{"formula": "elemental gallium", "sg": "Cmcm", "case": "6 GPa", "xc": "HSE", "calculated energy gap [eV]": 0.00, "experiment": "Ga (Cmce) at ambient pressure: band gap 0 eV (a metal, no gap)"}
{"formula": "Ag4Cu", "sg": "Fmmm", "xc": "r²SCAN", "calculated energy gap [eV]": 0.00}
{"formula": "VN2F4", "sg": "P-1", "xc": "GGA-PBEsol", "calculated energy gap [eV]": 0.87}
{"formula": "RbLiWO4", "sg": "I-4", "xc": "evGW0@PBEsol", "calculated energy gap [eV]": 7.17}
{"formula": "ZrPd", "sg": "Cmcm", "xc": "r2SCAN+rVV10", "calculated energy gap [eV]": 0.00}
{"formula": "delafossite CuAlO2", "sg": "R-3m", "case": "-2% uniaxial strain along [0001]", "xc": "r²SCAN", "calculated energy gap [eV]": 2.46}
{"formula": "Pt4I3Br5", "sg": "P1", "xc": "LC-ωPBE", "calculated energy gap [eV]": 7.29}
{"formula": "Hf2NbC3", "sg": "P-3m1", "case": "+1.6% uniaxial deformation along [0001], cell otherwise fixed", "xc": "HSE", "calculated energy gap [eV]": 0.00}